Calculated properties

Formula	Symmetry	System	Theory	Remark	Result
α-quartz SiO2	P3221	Al on Si's site next to interstitial Cu, charge +1, spin 1/2, about C1 symmetry, nucleus: O with 2 Si at 1.68 Å and 1 Cu at 1.92 Å, 1.92 Å from the atom with the most spin	HSE06	-	isotropic ¹⁷O hyperfine constant A_iso -25.2 MHz; ¹⁷O axial hyperfine parameter b with A∥ = a + 2b -7.04 MHz; oxygen-17 quadrupole coupling constant (QCC) 5.20 MHz; η_EFG 0.59; spin density integrated over the atom's Voronoi cell 0.035 electrons; PAW-sphere s spin population of the atom 0.003 electrons
gas-phase reaction GeMe3(SiMe3) → GeMe3 + SiMe3	-	-	a collision-limit estimate on CCSD(T)//PBE0-D3(BJ)	not checked against measurements	maximum possible log10 k∞ at 200 °C, k∞ in s⁻¹ -15.8; maximum possible log10 k∞ at 300 °C, k∞ in s⁻¹ -9.7; maximum possible log10 k∞ at 400 °C, k∞ in s⁻¹ -5.4
amorphous InGaZnO4 with 6.9 OH per nm²	-	(dimethylamino)trimethylsilane adsorbed, 1.16 nm² cell	r²SCAN+rVV10	not checked against measurements; one patch of a glass that a learned potential made; the slab has a lower form	ΔE_ads for the molecularly adsorbed state (negative = stable) -1.02 eV
elementary step ScBr₃* + AlI₂* → AlBrI₂* + ScBr₂* on Al/Sc-terminated Al₃Sc(111)	-	-	harmonic transition-state theory on rev-vdW-DF2	this method missed its lab check on barriers; the barrier may be too low, as DFT didn't follow the whole path	log10 of the forward rate constant in s⁻¹ at 200 °C, per site at unit coverages 5.6; log10 of the forward rate constant in s⁻¹ at 300 °C, per site at unit coverages 7.0; log10 of the forward rate constant in s⁻¹ at 400 °C, per site at unit coverages 8.0; 300 °C reverse rate constant per site at unit coverages, log10(k/s⁻¹) 13.1
hexafluorobutadiene adsorbed on bare α-Al2O3(0001)	-	coverage 0.73 per nm², intact	RPBE-D3//r²SCAN+rVV10	not checked against measurements	energy of adsorption, negative when adsorption is favorable -0.77 eV
β-silicon nitride	P6₃/m	nitrogen vacancy complexed with magnesium at the silicon position (V_{N}–Mg_{Si}), charge +1, Cs symmetry, local vibrational mode: the 2nd highest of 2, mostly of atoms other than the defect's Mg	r2SCAN	may lie within the host's longitudinal optical band	fraction of the mode's kinetic energy on an N atom 1.91 Å from the defect's Mg (larger fraction of 2 such atoms) 0.35; KE(N)/KE(mode) for N at 1.91 Å from defect Mg (lower ratio of 2 such atoms) 0.32; fraction of the mode's kinetic energy on one N atom 1.92 Å from the defect Mg atom 0.03
the reaction Rh(acac)(CO)2* → Rh(CO)2* + acac* on Rh(111) precovered with 5.1 H per nm²	-	1.57 nm² cell, acac: acetylacetonate	harmonic transition-state theory on RPBE//rev-vdW-DF2	DFT didn't follow the whole path; may be too fast, as any rise to the separated fragments isn't counted	log10 k_fwd (s⁻¹) at 200 °C 2.0; log10 k_fwd (s⁻¹) at 300 °C 4.0; log10 k_fwd (s⁻¹) at 400 °C 5.4; common logarithm of the reaction probability per surface collision from the gas phase at 300 °C, layer blocking not included -9.3
MoOBr₂ adsorbate on Mo₃Si(110), Si-terminated	-	-	RPBE//rev-vdW-DF2	the same calculation in rev-vdW-DF2 missed its lab check	Ead (negative = bound) -2.37 eV; formation energy w.r.t. Mo(s) + HBr(g) + H₂O(g) + H₂(g) -1.96 eV
amorphous InGaO_x (In/Ga = 1/2)	-	O atom (bonded to 2 In and 2 Ga; to 2 In and 1 Ga without the defect; 3.79 Å from the defect) at interstitial H (charge -1; as a hydroxyl; nearest metals Ga at 2.3 Å, Ga at 2.5 Å, In at 2.7 Å, Ga at 2.9 Å and In at 3.1 Å)	r2SCAN	such values missed their lab check; a learned potential made the glass; metals trap two of the electrons, and in HSE06 such forms are almost never as stable as charge +1	¹⁷O quadrupolar coupling constant C_Q 1.72 MHz; quadrupolar asymmetry 0.56
monoclinic ordered Sc₀.₁₂₅Al₀.₈₇₅N	Cm	carbon at the aluminum position (C_{Al}), an ordered alloy, on the 2a site with 4 N neighbours at a mean 1.91 Å	HSE06	the host's gap may be too narrow; this method missed its lab check	trap level Et − Ev (1+/1-) 3.38 eV; trap depth Ec − Et (1+/1-) 2.00 eV
the reaction Al(CH3CH(CH2)CH3)2Cl* → Al(CH3CH(CH2)CH3)2* + Cl* on Al-terminated Al3Ta(110)	-	-	rev-vdW-DF2	this method puts whole depositions too far uphill; a pose with a barely broken bond is lower	surface reaction energy ΔE, each adsorbate in its own cell 0.37 eV
monoclinic hafnium oxide	-	oxygen vacancy complexed with indium at the hafnium position (V_{O}–In_{Hf}), on the O site with 3 Hf neighbours at a mean 2.08 Å, net spin 1 μB at charge 0 and 0 μB at charge -1	HISS	one charge is never the lowest (negative U); one vibration describes it poorly; such values missed their lab check	Huang–Rhys factor for lattice relaxation after the charge-state change -1 → 0, evaluated in charge state 0 75; effective phonon energy at charge 0, 0/-1 configuration coordinate 18 meV; Huang–Rhys factor for lattice relaxation after the charge-state change 0 → -1, evaluated in charge state -1 77; effective phonon energy at charge -1, 0/-1 configuration coordinate 18 meV; 0 K emission peak width (FWHM) for capture of a CBM electron by the 0 charge state 0.45 eV
wurtzite indium nitride	-	oxygen at the nitrogen position (O_{N}), charge +1, no free-carrier scattering, 1e20 defects/cm³, averaged over directions	r²SCAN + T-matrix and Boltzmann transport	this method missed its lab check on dopants that give free carriers; the defect's scattering is probably a little low	κ_lat at 300 K with the defect modeled as a pure force-constant perturbation 97.7 W m⁻¹ K⁻¹
a vacancy of B in free-standing monolayer h-BN	-	-	rev-vdW-DF2	not checked against measurements	formation energy in the 0 charge state from α-B 10.03 eV; ΔEf, neutral charge state, B-rich conditions 10.03 eV; ΔEf, neutral charge state, N-rich conditions 7.48 eV
V_O defect in amorphous In-Zn oxide, In/Zn = 1/1	-	162-atom sample no. 4, Fermi level at the conduction band minimum, against ½O2	HSE06	a learned potential made the glass; not checked against measurements; the highest saddle's energy is only estimated	combined formation (lowest) and long-range migration energy, E_f + Eb, in the +2 charge state 2.76 eV
clean RuAl(110)	-	surface Ru atom (bonded to 6 Al and 4 Ru, and to N of the adsorbate; 0.2 Å above the adsorbate-free surface's top heavy atom) beside intact adsorbed HNMe2, coverage 1.00 per nm²	RPBE ΔSCF on r²SCAN+rVV10 geometries	its lab check passed, but had no case like this; its calibration, in a metal, may not carry over	Ru 3d5/2 BE (vs. EF, one-point calibration to experiment) 278.91 eV